First-principles data

With PBEsol, we obtain for IrB$_{3}$ (space group P$\bar{6}$m2, #187) an E$_{f}$ of -0.03 eV per atom.

Calculations on a neutral V$_\text{Fe}$ center in FeYSi (space group P4/nmm, #129) (pure-element reservoirs, 24-atom supercell) with PBEsol yield an E$_{f}$ of 1.53 eV.